crystal; system; functional; remark; result
0.25 ML O(hcp)/Ru(0001)-(2×2); "surface Ru atom (bonded to O and 9 Ru, and to Br of the adsorbate; 1.1 Å below the adsorbate-free surface's top heavy atom; one of 3 alike) beside reacted HBr (split into Br (on Ru) and H (on Ru)), coverage 0.99 per nm²"; PBEsol ΔSCF on r²SCAN+rVV10 geometries; other products may be lower; "Ru 3d5/2 binding energy (referenced to the Fermi level, calibrated to one measured line) 280.19 eV; ΔEB(Ru 3d5/2) relative to the substrate line 0.20 eV"
C2H4_ads on iridium (211); -; RPBE//rev-vdW-DF2; the same calculation in rev-vdW-DF2 missed its lab check; "E_ads (negative if bound) -1.32 eV; E_f (vs. CH4(g), H2(g)) 1.10 eV"